First-principles data

PBEsol ΔSCF on r2SCAN+rVV10 geometries run on pristine (001) facet of C54-type TiSi2, F atom (bonded to Si of the surface) of reacted NF3 (split into N (on Si and Ti), F (on Si) and 2 × F (on Ti)), surface concentration Γ = 0.64 nm⁻² (remark: its lab check passed, but had no case like this; the thin slab distorts; the surface is metastable, as it has a lower form; other products may be lower) finished: binding energy E_b of the fluorine 1s level with respect to the Fermi energy after calibration to one experimental line = 685.43 eV
PBEsol ΔSCF on r2SCAN+rVV10 geometries run on (111) face of TiN with a full O adlayer, one-third H-capped, occupying the positions of the missing next N layer, F atom (bonded to Mo; F-Mo 1.84 Å) of intact adsorbed MoF6, surface concentration Γ = 1.08 nm⁻² (remark: its lab check passed, but had no case like this; an idealized termination; may be in another magnetic state; a bond of the surface opens) finished: binding energy E_b of the fluorine 1s level with respect to the Fermi energy after calibration to one experimental line = 684.41 eV